Within r²SCAN, MgPb2SnTe2S2 (space group P2/m) (remark: doubtful: the cell and its end members may not have kept one structure) is found to have an energy of mixing from MgPb2SnTe4 and MgPb2SnS4 in the P2/m structure of 88.91 meV/atom.
Within r²SCAN, RbTlCuAuI4 (space group C2) is found to have a volume of 40 Å³/atom.
Within GGA-PBEsol, GeSi3O8 (space group Pmmm) is found to have an elastic Debye temperature of 1020 K.
YAu2AgGa2 (space group P-3m1) was studied in AM05, where its density of states within about 0.2 eV of the Fermi level equals 0.439 states/eV per atom.
Within PET-OMAD-S (machine-learned potential), Hf2TaIrO8 (space group Cmm2) is found to have a volume of 12 Å³/atom.
Within optB88-vdW, SrCaAg2 (space group P4/mmm) is found to have a density of states within about 0.2 eV of the Fermi level of 0.763 states/eV per atom, a Drude plasma energy (mean over directions) of 5.574 eV, a Drude plasma energy (in the basal plane) of 5.555 eV, a Drude plasma energy (along c) of 5.611 eV, a resistivity times mean free path, ρλ (mean over directions) of 11.25 10⁻¹⁶ Ω m² and a resistivity times mean free path, ρλ (in the basal plane) of 10.99 10⁻¹⁶ Ω m².
Sc2BiO2 (space group I4/mmm) (on the lattice of Y2BiO2) was studied in HSE, where its density of states within about 0.2 eV of the Fermi level equals 0.112 states/eV per atom.
Within r²SCAN, Cu2CdSiS2Te2 (space group C2) is found to have a lowest optical phonon at the zone centre (negative if imaginary) of 53.11 cm⁻¹.
Within r2SCAN+SOC, In2Al4P3Bi3 (space group P3m1) is found to have a density of states within about 0.4 eV of the Fermi level of 0.116 states/eV per atom.
KNa2Au3C6 (space group C2/m) was studied in GGA-PBEsol, where its static dielectric constant equals 9.
W2Al2S7O (space group Imm2) was studied in AM05 (remark: doubtful), where its density of states within about 0.4 eV of the Fermi level equals 0.303 states/eV per atom.
Within PET-OMAD-S (machine-learned potential), Sn2GePb5 (space group Cmm2) ((001) biaxial strain, ε = +3%) is found to have a volume of 38 Å³/atom.
Within r2SCAN+rVV10, Si3CGe2 (space group I-4m2) is found to have a theoretical band gap of 0.0 eV.
Within GGA-PBEsol, HfTiSi2 (space group Pmn21) is found to have a volume of 16 Å³/atom.
Within r²SCAN, Sr2K2AsPO8 (space group Amm2) (remark: without LO-TO splitting) is found to have a highest zone-center phonon frequency of 1062 cm-1.
Ba2NH (space group R3m) was studied in HSE, where its theoretical smallest direct gap equals 2.362 eV.
In4AlPAs4 (space group Imm2) was studied in PET-OMat-S (machine-learned potential), where its bulk modulus equals 54 GPa.
Within MS0, HfCu2Si2 (space group I4/mmm) is found to have a volume of 14 Å³/atom.
Within PET-OMat-S (machine-learned potential), PdAuAgCu (space group I-4m2) (remark: without LO-TO splitting) is found to have a highest zone-center phonon frequency of 190 cm-1.
Ta3MoGe2C2 (space group P3m1) was studied in MACE-MPA-0 (machine-learned potential), where its shear modulus (Hill average) equals 98.39 GPa, its Young's modulus (Hill average) equals 255.6 GPa, its elastic constant C11 equals 341.8 GPa, its elastic constant C12 equals 143.5 GPa, its elastic constant C13 equals 167.7 GPa and its elastic constant C33 equals 270.9 GPa.
Within vdW-DF2, Ga2AlInAs3Sb (space group Cm) ((100) biaxial strain, ε = +1%) is found to have a volume of 29 Å³/atom.
Within GGA-PBEsol, K2LuGaO4 (space group P2/m) is found to have a lowest optical phonon at the zone centre (negative if imaginary) of 95.96 cm⁻¹, a mean electronic relative permittivity of 3.903 and a long-wavelength refractive index (mean over directions) of 1.976.
KRbMg3GeP4 (space group P2) (+1.2% uniaxial strain along [001]) was studied in HSE, where its longest distance from P to its first shell of neighbours equals 2.673 Å and its mean transverse strain equals -0.304 %.
Within GGA-PBEsol, CrRh3 (space group P6_3/mmc) is found to have a net magnetic moment of 0.1 μB/atom.